Computed values

Hf4GaO8 (space group F-43m) was studied in PBEsol, where its E_f equals -2.85 eV/atom.
Within PET-MAD-S 1.6 (machine-learned potential), monoclinic MgCu2SiS2Se2 (space group C2, monoclinic) is found to have a lowest zone-centre optic mode frequency (negative when imaginary) of 67.24 cm⁻¹.
Within HISS, monoclinic W2Ta3Ni (space group Cm, monoclinic) is found to have a calculated energy gap of 0.00 eV.
Within HSE06, rhombohedral Mg3ZnSTe3 (space group R3m, rhombohedral) is found to have a calculated energy gap of 2.47 eV.